Calculated properties

r2SCAN+U shifted to the HSE06 gap predicts that K2AgNiCl6 [I4/m] has a n(0) of 2.41, a high-frequency relative permittivity of 5.79, an index of refraction at 589 nm of 2.05, a Δn(λ → ∞) of 0.519, a double refraction for 589 nm light of 1.061 and a direct absorption onset at α = 1 μm⁻¹ of 1.04 eV.

r2SCAN shifted to the HSE06 gap predicts that Am(OH)3 [P63/m] has a n(0) of 1.80, a high-frequency relative permittivity of 3.25, an index of refraction at 589 nm of 1.84, a Δn(λ → ∞) of 0.098, a double refraction for 589 nm light of 0.145 and an Abbe's number of 23.

r2SCAN shifted to the HSE06 gap gives KThReN4 [P21/m] a n(0) of 2.19, a high-frequency relative permittivity of 4.79, an index of refraction at 589 nm of 2.30, a Δn(λ → ∞) of 0.317, a double refraction for 589 nm light of 0.387 and an Abbe's number of 14.

r2SCAN shifted to the HSE06 gap gives RbK2VO4 [I-42m] a n(0) of 1.70, a high-frequency relative permittivity of 2.89, an index of refraction at 589 nm of 1.73, a Δn(λ → ∞) of 0.010, a double refraction for 589 nm light of 0.011 and an Abbe's number of 33.

r2SCAN shifted to the HSE06 gap predicts that TbYO2(OH)2 [Pm] has a n(0) of 1.83, a high-frequency relative permittivity of 3.36, an index of refraction at 589 nm of 1.86, a Δn(λ → ∞) of 0.050, a double refraction for 589 nm light of 0.052 and an Abbe's number of 50.

r2SCAN shifted to the HSE06 gap gives BiCdS2Br [C2/m] a n(0) of 2.73, a high-frequency relative permittivity of 7.46, an index of refraction at 589 nm of 2.99, a Δn(λ → ∞) of 0.263, a double refraction for 589 nm light of 0.373 and a direct absorption onset at α = 1 μm⁻¹ of 3.02 eV.

r2SCAN shifted to the HSE06 gap gives Zn3In2O6 [P21/m] a n(0) of 1.98, a high-frequency relative permittivity of 3.90, an index of refraction at 589 nm of 2.07, a Δn(λ → ∞) of 0.028, a double refraction for 589 nm light of 0.044 and a direct absorption onset at α = 1 μm⁻¹ of 2.44 eV.

r2SCAN+U shifted to the HSE06 gap gives Sr2ScWO6 [R-3] a n(0) of 2.29, a high-frequency relative permittivity of 5.23, an index of refraction at 589 nm of 1.94, a Δn(λ → ∞) of 0.051, a double refraction for 589 nm light of 0.187 and a direct absorption onset at α = 1 μm⁻¹ of 1.37 eV.

r2SCAN+U shifted to the HSE06 gap predicts that CoFeAlO4 [P41] has a n(0) of 2.03, a high-frequency relative permittivity of 4.13, an index of refraction at 589 nm of 2.13, a Δn(λ → ∞) of 0.007, a double refraction for 589 nm light of 0.016 and a direct absorption onset at α = 1 μm⁻¹ of 2.61 eV.

r2SCAN shifted to the HSE06 gap + SOC predicts that SrCaAt4 [P2/m] has a n(0) of 2.10, a high-frequency relative permittivity of 4.41, an index of refraction at 589 nm of 2.22, a Δn(λ → ∞) of 0.021, a double refraction for 589 nm light of 0.030 and an Abbe's number of 12.

r2SCAN+U shifted to the HSE06 gap gives CaNi(AsO4)(OH) [P212121] a n(0) of 1.80, a high-frequency relative permittivity of 3.23, an index of refraction at 589 nm of 1.82, a Δn(λ → ∞) of 0.027, a double refraction for 589 nm light of 0.029 and an Abbe's number of 47. Measurements on it find a refractive index of 1.77 (nickelaustinite, at 589 nm, least principal value, natural, contains some Cu, Zn, Fe, Mg, Co).

r2SCAN shifted to the HSE06 gap predicts that MgCdS2 [P-4m2] has a n(0) of 2.12, a high-frequency relative permittivity of 4.49, an index of refraction at 589 nm of 2.21, a Δn(λ → ∞) of 0.007, a double refraction for 589 nm light of 0.005 and an Abbe's number of 16.

r2SCAN+rVV10 shifted to the HSE06 gap gives RbZnP [P-6m2] a n(0) of 2.59, a high-frequency relative permittivity of 6.73, an index of refraction at 589 nm of 2.94, a Δn(λ → ∞) of 0.594, a double refraction for 589 nm light of 0.865 and a direct absorption onset at α = 1 μm⁻¹ of 1.59 eV.

r2SCAN+U shifted to the HSE06 gap gives MnInGaO4 [Imma] a n(0) of 1.98, a high-frequency relative permittivity of 3.94, an index of refraction at 589 nm of 2.05, a Δn(λ → ∞) of 0.037, a double refraction for 589 nm light of 0.045 and a direct absorption onset at α = 1 μm⁻¹ of 2.71 eV.

r2SCAN shifted to the HSE06 gap gives niocalite (Ca7NbSi4O17F) a n(0) of 1.71, a high-frequency relative permittivity of 2.92, an index of refraction at 589 nm of 1.73, a Δn(λ → ∞) of 0.020, a double refraction for 589 nm light of 0.023 and an Abbe's number of 53.

r2SCAN shifted to the HSE06 gap predicts that Na2Mo2O7 [P-1] has a n(0) of 1.80, a high-frequency relative permittivity of 3.24, an index of refraction at 589 nm of 1.84, a Δn(λ → ∞) of 0.100, a double refraction for 589 nm light of 0.107 and an Abbe's number of 28.